compound & case & theory & remark & E(solute at its most stable site on either fracture surface) − E(solute on a substitutional site in bulk Ag) [eV] \\
\hline
P impurity at the Sigma 11 (113) symmetric tilt boundary about [1-10] in fcc Ag & areal solute density 1/0.70 nm⁻² & r2SCAN & not checked against measurements & -0.78 \\